| formula | space group | theory | result |
|---|---|---|---|
| HfCo2Ni | P4/mmm | r2SCAN | ρ × λ (worst axis) 15.2 ×10⁻¹⁶ Ω m²; spin polarisation of the current -34 % |
| NiPtGe2 | P2_1/m | r2SCAN | imaginary part of the interband dielectric function at 3 eV 16; imaginary part of the interband dielectric function at 5 eV 11 |